Within r²SCAN+rVV10, Ba₈Rh₂H (201) (space group C2/m) is found to have an E_vac − E_F of 2.38 eV. Within DD-RSH-CAM with spin-orbit coupling, SrAg2GeS4 (space group I222) is found to have a calculated DD-RSH-CAM minimum direct gap minus fundamental gap of 0.30 eV. CdGaSbTe (space group R3m) was studied in hybrid DFT (HSE06), where its ion-clamped dielectric constant equals 11.06, its wavenumber of the lowest optical phonon at the Γ point equals 38 1/cm and its highest phonon frequency at Γ with the non-analytical term correction equals 219 1/cm. CaLaCrTiO₆ (space group P2₁) was studied in r²SCAN+U, where its magnetization M equals 0.00 μ_B/atom. Er2Ni2Sn (space group P4/mbm) was studied in anisotropic Eliashberg theory in r²SCAN, where its T_c (anisotropic Eliashberg, r2SCAN) equals 0.2 K. Within r²SCANh, Ti3GeO8 (space group Amm2) is found to have a volume of 10.1 Å³/atom. CaCu₃Zn₂ (space group P6/mmm) was studied in DFT (r2SCAN), where its rigidity modulus equals 42 GPa and its E-modulus equals 109 GPa. Mg₄GeSi (space group R-3m) was studied in DFT (r2SCAN), where its mass per unit volume equals 2.57 g/cc, its E_hull (compound itself excluded from the hull) equals 0 meV atom⁻¹ and its energy of cohesion equals 2.84 eV atom⁻¹. Within DFT (r2SCAN), V2BC (space group Cmcm) is found to have a mass per unit volume of 5.69 g/cc, an E_hull (compound itself excluded from the hull) of 44 meV atom⁻¹, an energy of cohesion of 6.51 eV atom⁻¹ and a DOS at the Fermi level of 0.49 per eV per atom. Mo3Zn2N (space group P4132) was studied in hybrid DFT (HSE06), where its mass per unit volume equals 9.34 g/cc and its E_hull (compound itself excluded from the hull) equals 35 meV atom⁻¹. Within DFT (r2SCAN), Ti₂V₂Ni (space group I4/mmm) is found to have a heat of formation of -0.17 eV atom⁻¹. Within r²SCAN+rVV10, BeCdGe₂P₄ (space group I-4) is found to have a volume of 19.7 Å³/atom. Within DFT (r2SCAN), strontium orthoborate (space group R-3c) (remark: without LO-TO splitting) is found to have an ω_max(Γ) of 1238 1/cm. LiSbTeO₆ (space group P-31c) (element: Li) was studied in r²SCAN, harmonic, where its single-axis r.m.s. atomic displacement √⟨u²⟩ of Li at T = 298 K (r2SCAN meta-GGA) equals 0.203 angstrom. Within phonons alone in r²SCAN, at 300 K, YCCl (space group C2/m) is found to have an electronic mean free path ℓ at T = 300 K from r²SCAN, with any spin–orbit coupling correction included of 4.5 nm and an intrinsic (phonon-limited) resistivity ρ_e-ph at T = 300 K (r²SCAN plus SOC correction, if any) of 55.22 μΩ cm. TmOI (space group P4/nmm) was studied in Boltzmann equation in r²SCAN+D4, where its fractional contribution of intermode tunnelling to κ_ph at T = 300 K from the phonon Boltzmann equation in r2SCAN equals 2.00 %, its average lattice thermal conductivity at 300 K from the Boltzmann transport equation with r2SCAN equals 5.47 W/(m K), its mean fractional phonon linewidth ⟨Γ/ω⟩ at T = 300 K from vdW-corrected r²SCAN equals 2.1 %, its r2SCAN BTE phonon thermal conductivity κ_ph in the direction of poorest heat conduction at 300 K equals 0.53 W/(m K) and its κ_L,max/κ_L,min (r2SCAN+vdW, 300 K) equals 14.84.